DFT results

We ran r²SCAN on CsGaH2 in Pnma and found that its incompressibility is 16 GPa.